First-principles data

Slack's formula on r2SCAN+U's elastic constants run on YMoO3 (Pnma) finished: lattice thermal conductivity estimated with the Slack equation at room temperature = 4.3 W/(m K)
Slack's formula on r2SCAN's elastic constants run on WTaAgO₆ (R3) finished: lattice thermal conductivity estimated with the Slack equation at room temperature = 0.6 W/(m K)